r²SCAN gives hollandite-type KO₈V₄ a volumetric mass density of 4.28 g/cc, an energy relative to the most stable decomposition products of 12 meV per atom, an atomisation energy per atom of 5.87 eV atom⁻¹ and a total DOS at the Fermi energy of 0.36 per eV per atom.